[DFT-PBEsol] TaRh8 (I4/mmm, tetragonal): mean atomic volume = 13.9 Å^3/atom